According to PBE, half-Heusler yttrium palladium bismuthide in F-43m has a bulk modulus of 79 GPa.